Calculated properties

When tetragonal Ag3 Cl2 F1 in I4/mmm is calculated with PBEsol, the ρ is 6.234 g/cm³, the ⟨d_NN⟩ is 2.426 Å, the unit-cell edge length a is 3.787 Å, the lattice constant c is 15.36 Å, the average distance from F to its 6 nearest neighbors is 2.569 Å and the average distance from Cl to its 6 nearest neighbors is 2.676 Å.

We ran PBE on triclinic H4 Mg2 Mo1 O10 W1 in P1 and found that its ρ is 3.692 g/cm³, its ⟨d_NN⟩ is 1.547 Å, its unit-cell edge length a is 5.753 Å, its lattice parameter b is 5.885 Å, its lattice constant c is 7.007 Å and its average distance from Mo to its 4 nearest neighbors is 1.781 Å.

When orthorhombic Co3 Fe2 Ni2 Pt1 in Fmm2 is calculated with PBEsol, the ρ is 11.10 g/cm³, the ⟨d_NN⟩ is 2.478 Å, the unit-cell edge length a is 5.047 Å, the lattice parameter b is 8.145 Å, the lattice constant c is 8.744 Å and the average distance from Pt to its 12 nearest neighbors is 2.524 Å.

We ran PBEsol on monoclinic Al3 As1 In5 P1 Sb6 in Pm and found that its ρ is 5.108 g/cm³, its ⟨d_NN⟩ is 2.621 Å, its unit-cell edge length a is 8.852 Å, its lattice parameter b is 4.408 Å, its lattice constant c is 12.43 Å and its ∠(a, c) of the conventional cell is 90.05 degrees.

When orthorhombic Au8 Ge3 K2 Sn1 in Fmm2 is calculated with PBE, the ρ is 10.19 g/cm³, the ⟨d_NN⟩ is 2.785 Å, the unit-cell edge length a is 8.097 Å, the lattice parameter b is 12.74 Å, the lattice constant c is 12.58 Å and the average distance from Sn to its 8 nearest neighbors is 2.927 Å.

We ran r2SCAN on triclinic La9 Pd5 Pt1 in P1 and found that its ρ is 7.785 g/cm³, its ⟨d_NN⟩ is 3.004 Å, its unit-cell edge length a is 7.807 Å, its lattice parameter b is 7.858 Å, its lattice constant c is 7.877 Å and its average distance from Pt to its 9 nearest neighbors is 3.135 Å.

When monoclinic ordered Hf0.75Zr0.25O2 in P2_1 is calculated with PBEsol, the ρ is 9.166 g/cm³, the ⟨d_NN⟩ is 2.085 Å, the unit-cell edge length a is 5.150 Å, the lattice parameter b is 10.09 Å, the lattice constant c is 5.261 Å and the ∠(a, c) of the conventional cell is 90.01 degrees.

When InSc2AlO6 in R3 is calculated with PBEsol, the ρ is 4.948 g/cm³, the ⟨d_NN⟩ is 1.977 Å, the unit-cell edge length a is 5.218 Å, the lattice constant c is 13.99 Å, the average distance from Sc to its 6 nearest neighbors is 2.118 Å and the average distance from Al to its 6 nearest neighbors is 1.942 Å.

We ran PBEsol on monoclinic C2 Fe5 Ni1 in C2 and found that its ρ is 7.865 g/cm³, its ⟨d_NN⟩ is 1.876 Å, its unit-cell edge length a is 7.799 Å, its lattice parameter b is 4.573 Å, its lattice constant c is 4.969 Å and its ∠(a, c) of the conventional cell is 120.4 degrees.

We ran r2SCAN on tetragonal Cl1 F1 Li2 in P4/mmm and found that its ρ is 2.206 g/cm³, its ⟨d_NN⟩ is 2.300 Å, its average distance from F to its 6 nearest neighbors is 2.343 Å and its average distance from Cl to its 6 nearest neighbors is 2.343 Å.

When monoclinic Al5 As2 In3 P3 Sb3 in Pm is calculated with r2SCAN, the ρ is 4.317 g/cm³, the ⟨d_NN⟩ is 2.489 Å, the unit-cell edge length a is 7.258 Å, the lattice parameter b is 8.359 Å, the lattice constant c is 7.297 Å and the ∠(a, c) of the conventional cell is 109.1 degrees.

We ran PBEsol on monoclinic Be2 La1 O5 Sc1 in Cc and found that its ρ is 4.762 g/cm³, its ⟨d_NN⟩ is 1.738 Å, its unit-cell edge length a is 7.336 Å, its lattice parameter b is 7.150 Å, its lattice constant c is 7.496 Å and its ∠(a, c) of the conventional cell is 90.06 degrees.

When monoclinic Ni1 Pd3 Pt2 Si3 in Pm is calculated with r2SCAN, the ρ is 11.40 g/cm³, the ⟨d_NN⟩ is 2.390 Å, the unit-cell edge length a is 6.300 Å, the lattice parameter b is 3.562 Å, the lattice constant c is 6.343 Å and the ∠(a, c) of the conventional cell is 119.3 degrees.

We ran r2SCAN on monoclinic Ba4 Ge2 S3 Se4 Te1 in Pm and found that its ρ is 4.694 g/cm³, its ⟨d_NN⟩ is 2.557 Å, its unit-cell edge length a is 6.988 Å, its lattice parameter b is 7.158 Å, its lattice constant c is 9.178 Å and its ∠(a, c) of the conventional cell is 108.0 degrees.

When monoclinic Al3 Ga3 P1 Sb5 in Cm is calculated with PBEsol, the ρ is 4.704 g/cm³, the ⟨d_NN⟩ is 2.558 Å, the unit-cell edge length a is 14.11 Å, the lattice parameter b is 4.265 Å, the lattice constant c is 12.05 Å and the ∠(a, c) of the conventional cell is 115.2 degrees.

We ran PBE on monoclinic Ge1 N2 O1 Si1 in P2_1 and found that its ρ is 3.646 g/cm³, its ⟨d_NN⟩ is 1.707 Å, its unit-cell edge length a is 5.411 Å, its lattice parameter b is 5.028 Å, its lattice constant c is 5.425 Å and its ∠(a, c) of the conventional cell is 116.7 degrees.

We ran PBE on SrCaCd2 in Fm-3m and found that its ρ is 4.708 g/cm³, its ⟨d_NN⟩ is 3.431 Å, its unit-cell edge length a is 7.923 Å, its average distance from Sr to its 8 nearest neighbors is 3.431 Å and its average distance from Ca to its 8 nearest neighbors is 3.431 Å.

When triclinic Al3 As2 Ga2 In1 P4 in P1 is calculated with PBEsol, the ρ is 3.857 g/cm³, the ⟨d_NN⟩ is 2.390 Å, the unit-cell edge length a is 6.831 Å, the lattice parameter b is 6.851 Å, the lattice constant c is 6.853 Å and the average distance from P to its 4 nearest neighbors is 2.395 Å.

When orthorhombic In4 S3 in Pnnm is calculated with LDA, the ρ is 5.525 g/cm³, the ⟨d_NN⟩ is 2.569 Å, the unit-cell edge length a is 11.89 Å, the lattice parameter b is 14.49 Å, the lattice constant c is 3.875 Å and the average distance from S to its 3 nearest neighbors is 2.582 Å.

We ran PBEsol on In2GaAl3P6 in Cm and found that its ρ is 3.575 g/cm³, its ⟨d_NN⟩ is 2.385 Å, its unit-cell edge length a is 6.857 Å, its lattice parameter b is 11.88 Å, its lattice constant c is 6.847 Å and its ∠(a, c) of the conventional cell is 109.5 degrees.

When monoclinic Al3 C5 Ta3 in Cm is calculated with PBEsol, the ρ is 9.207 g/cm³, the ⟨d_NN⟩ is 2.086 Å, the unit-cell edge length a is 5.340 Å, the lattice parameter b is 9.233 Å, the lattice constant c is 5.292 Å and the ∠(a, c) of the conventional cell is 109.0 degrees.

When rhombohedral As3 Sb1 in R-3m is calculated with PBE, the ρ is 5.666 g/cm³, the ⟨d_NN⟩ is 2.599 Å, the unit-cell edge length a is 7.914 Å, the lattice constant c is 11.23 Å, the average distance from Sb to its 3 nearest neighbors is 2.762 Å and the average distance from As to its 3 nearest neighbors is 2.617 Å.

We ran PBE on HfZrN2 in P4/mmm and found that its ρ is 10.37 g/cm³, its ⟨d_NN⟩ is 2.284 Å, its average distance from Zr to its 6 nearest neighbors is 2.284 Å and its average distance from Hf to its 6 nearest neighbors is 2.284 Å.

When cubic Ag3 Li1 in Pm-3m is calculated with PBEsol, the ρ is 8.619 g/cm³, the ⟨d_NN⟩ is 2.824 Å, the unit-cell edge length a is 3.993 Å, the average distance from Li to its 12 nearest neighbors is 2.824 Å and the average distance from Ag to its 12 nearest neighbors is 2.824 Å.

When monoclinic ordered Zr0.5Ti0.5 in C2/m is calculated with PBE, the ρ is 5.660 g/cm³, the ⟨d_NN⟩ is 2.985 Å, the unit-cell edge length a is 11.19 Å, the lattice parameter b is 3.124 Å, the lattice constant c is 5.302 Å and the ∠(a, c) of the conventional cell is 118.3 degrees.

When monoclinic S1 Sb4 Se3 Te2 in Pm is calculated with PBE+D3(BJ), the ρ is 6.128 g/cm³, the ⟨d_NN⟩ is 2.885 Å, the unit-cell edge length a is 7.068 Å, the lattice parameter b is 4.080 Å, the lattice constant c is 9.785 Å and the ∠(a, c) of the conventional cell is 103.8 degrees.

When normal spinel Mg2SnO4 is calculated with PBEsol, the ρ is 4.865 g/cm³, the ⟨d_NN⟩ is 2.006 Å, the unit-cell edge length a is 8.580 Å and the average distance from Sn to its 4 nearest neighbors is 1.976 Å. Experimentally, it has a density of 4.74 g/cm³ and a = 8.6 Å (H1_1 (spinel type), diffraction).

We ran PBEsol on Ti2RuOs in Fm-3m and found that its ρ is 11.29 g/cm³, its ⟨d_NN⟩ is 2.644 Å, its unit-cell edge length a is 6.106 Å, its average distance from Os to its 8 nearest neighbors is 2.644 Å and its average distance from Ru to its 8 nearest neighbors is 2.644 Å.

We ran PBE on rhombohedral Al1 Ga1 In2 O6 in R3 and found that its ρ is 6.353 g/cm³, its ⟨d_NN⟩ is 1.976 Å, its unit-cell edge length a is 5.265 Å, its lattice constant c is 13.80 Å, its average distance from Ga to its 6 nearest neighbors is 2.053 Å and its average distance from In to its 6 nearest neighbors is 2.209 Å.

When tetragonal Hf1 O12 Pb4 Ti2 Zr1 in I4mm is calculated with PBEsol, the ρ is 8.588 g/cm³, the ⟨d_NN⟩ is 2.040 Å, the unit-cell edge length a is 7.965 Å, the lattice constant c is 8.449 Å, the average distance from Zr to its 6 nearest neighbors is 2.096 Å and the average distance from Hf to its 6 nearest neighbors is 2.078 Å.

We ran PBE on orthorhombic Cd1 Hg3 S2 Te2 in Cmm2 and found that its ρ is 6.800 g/cm³, its ⟨d_NN⟩ is 2.676 Å, its unit-cell edge length a is 8.939 Å, its lattice parameter b is 8.940 Å, its lattice constant c is 6.316 Å and its average distance from S to its 4 nearest neighbors is 2.643 Å.

When ZnCd3S3Se in Amm2 is calculated with PBE, the ρ is 4.730 g/cm³, the ⟨d_NN⟩ is 2.477 Å, the unit-cell edge length a is 4.156 Å, the lattice parameter b is 8.286 Å, the lattice constant c is 11.78 Å and the average distance from Zn to its 4 nearest neighbors is 2.446 Å.